First-principles data

BaCa2(CO3)2F2 (Cmcm), (110) surface, ending in half a plane of Ba over 2 O by r2SCAN → occupied surface-state energy relative to the VBM 0.13 eV, mean in-plane tensile surface stress 0.2 N/m
AlGeO₃ (#162), (112̄0) surface plane, top layer 2 O, then O by r2SCAN → occupied surface-state energy relative to the VBM 0.92 eV, energy of the lowest unoccupied surface state below the CBM 0.61 eV, mean in-plane tensile surface stress 0.0 N/m
BaSrLaBiO6 (P-1), (1-12) surface, ending in 2 O over O by r2SCAN → occupied surface-state energy relative to the VBM 0.45 eV, energy of the lowest unoccupied surface state below the CBM 0.33 eV, mean in-plane tensile surface stress 0.5 N/m
C₆H₆Cl₂FeN₂S₂ (#15), (201) surface plane, top layer H, then H, C, C (out of CCl), Cl (out of CCl), H, S, N and FeC₂ by r2SCAN+rVV10 → occupied surface-state energy relative to the VBM 0.15 eV, mean in-plane tensile surface stress 0.0 N/m